First-principles data

1. MgInAlTe4 [I-4]: HISS+SOC (remark: without LO-TO splitting) ω_max(Γ) 325 cm-1
2. SrCaIn4O8 [F-43m]: BLYP me* 0.31 m₀
3. Cs-K-Be-Bi compound Cs2K2BeBi2 [No. 166]: PBEsol ΔHf -0.26 eV per atom
4. CoNi3Mn2 [P2/m], on the lattice of CoNi3Al2: HSE06 total magnetic moment per atom 2.17 μ_B/atom
5. GdKPo2 [No. 194]: SCAN+rVV10 ΔHf -1.16 eV per atom
6. Mg-Zr-Ag compound MgZr4Ag [No. 123]: HSE06 lowest optical phonon frequency at Γ (imaginary shown as negative) 65.36 cm-1
7. Ag-Ni compound AgNi5 [No. 47]: r2SCAN total magnetic moment per atom 0.58 μ_B/atom
8. sodium copper selenide NaCuSe [No. 63]: PBEsol lowest optical phonon frequency at Γ (imaginary shown as negative) 33.08 cm-1, average electronic part of the relative permittivity 6.541, long-wavelength refractive index n∞ averaged over polarisation directions 2.558